First-principles data

[HSE06 with spin-orbit coupling] Bi2CaSe2Te2 [R-3m]: excess of the least direct gap over the band gap by HSE06 with spin-orbit coupling = 0.00 eV, narrowing of HSE06's band gap by spin-orbit coupling = 1.01 eV